Computed values

With transition-state theory on HSE06//r²SCAN+rVV10 with r²SCAN+rVV10's prefactor, we obtain for a single Al adatom on bare anatase TiO2(101) (remark: the same calculation in r2SCAN+rVV10 missed its lab check on barriers; the adatom is metastable, as it's lower once it enters or rearranges the surface; it lies within the top layers, so is no ordinary adatom; the program warned about an electronic state) a k_hop,2 per path, second-easiest direction (T = 25 °C) of 5.9e-15 s⁻¹, a k_hop,2 per path, second-easiest direction (T = 100 °C) of 2.5e-09 s⁻¹, a k_hop,2 per path, second-easiest direction (T = 250 °C) of 0.0068 s⁻¹ and a k_hop,2 per path, second-easiest direction (T = 400 °C) of 26 s⁻¹. With transition-state theory on r²SCAN+rVV10, we obtain for a single F adatom on clean NiAl(110) (remark: this method missed its lab check on barriers) a k_hop,2 per path, second-easiest direction (T = 25 °C) of 5e-05 s⁻¹, a k_hop,2 per path, second-easiest direction (T = 100 °C) of 0.11 s⁻¹, a k_hop,2 per path, second-easiest direction (T = 250 °C) of 690 s⁻¹ and a k_hop,2 per path, second-easiest direction (T = 400 °C) of 90000 s⁻¹. Calculations on an individual manganese atom adsorbed on the (110) surface of copper under an equibiaxial compressive strain of 1.5% with transition-state theory on r²SCAN+rVV10 (remark: not checked against measurements) yield a k_hop,2 per path, second-easiest direction (T = 25 °C) of 1.5e-05 s⁻¹, a k_hop,2 per path, second-easiest direction (T = 100 °C) of 0.048 s⁻¹, a k_hop,2 per path, second-easiest direction (T = 250 °C) of 460 s⁻¹ and a k_hop,2 per path, second-easiest direction (T = 400 °C) of 75000 s⁻¹. Calculations on an isolated Mg adatom on H-terminated Ge(100)-(2×1) (one H per dimer atom) with transition-state theory on rev-vdW-DF2 with r²SCAN+rVV10's prefactor (remark: the same calculation in r2SCAN+rVV10 missed its lab check on barriers; the prefactor is assumed, and may be tenfold off) yield a k_hop,2 per path, second-easiest direction (T = 25 °C) of 2.5e+09 s⁻¹, a k_hop,2 per path, second-easiest direction (T = 100 °C) of 1.1e+10 s⁻¹, a k_hop,2 per path, second-easiest direction (T = 250 °C) of 5.9e+10 s⁻¹ and a k_hop,2 per path, second-easiest direction (T = 400 °C) of 1.5e+11 s⁻¹. With transition-state theory on r²SCAN+rVV10, we obtain for an isolated Ge adatom on W(100) (remark: this method missed its lab check on barriers; the slab's magnetism may be an artefact) a k_hop,2 per path, second-easiest direction (T = 25 °C) of 3.3e-20 s⁻¹, a k_hop,2 per path, second-easiest direction (T = 100 °C) of 9.6e-14 s⁻¹, a k_hop,2 per path, second-easiest direction (T = 250 °C) of 2.3e-06 s⁻¹ and a k_hop,2 per path, second-easiest direction (T = 400 °C) of 0.028 s⁻¹. Calculations on a single Nb adatom on clean GaN(10-10) with transition-state theory on HSE06//r²SCAN+rVV10 with r²SCAN+rVV10's prefactor (remark: the same calculation in r2SCAN+rVV10 missed its lab check on barriers; the adatom is metastable, as it's lower once it enters or rearranges the surface; assumes that the spin changes freely along the path) yield a k_hop,2 per path, second-easiest direction (T = 25 °C) of 2.1e-38 s⁻¹, a k_hop,2 per path, second-easiest direction (T = 100 °C) of 4.3e-28 s⁻¹, a k_hop,2 per path, second-easiest direction (T = 250 °C) of 2.5e-16 s⁻¹ and a k_hop,2 per path, second-easiest direction (T = 400 °C) of 8.5e-10 s⁻¹. With transition-state theory on rev-vdW-DF2 with r²SCAN+rVV10's prefactor, we obtain for an isolated Sb adatom on H-terminated Si(100)-(2×1) (one H per dimer atom) (remark: the same calculation in r2SCAN+rVV10 missed its lab check on barriers) a k_hop,2 per path, second-easiest direction (T = 25 °C) of 1.1e-18 s⁻¹, a k_hop,2 per path, second-easiest direction (T = 100 °C) of 1.6e-12 s⁻¹, a k_hop,2 per path, second-easiest direction (T = 250 °C) of 1.5e-05 s⁻¹ and a k_hop,2 per path, second-easiest direction (T = 400 °C) of 0.12 s⁻¹.